Calculated properties

crystal  symmetry  method  remark  E_f [eV/atom]
LaPb₂NbO₆  Pmm2, No. 25  SevenNet-0+D3(BJ) (machine-learned potential)  -  -2.2
TaWCSi  R3m, No. 160  PET-OMAD-S (machine-learned potential)  doubtful: it relaxed to a cell whose proportions differ from the given one's by over 8%  -0.2
FeNi₃S₈  R3̄, No. 148  GGA-PBEsol  -  -0.4
Gd₅Si₃C  P6₃/mcm, No. 193  PBE+U  -  -0.5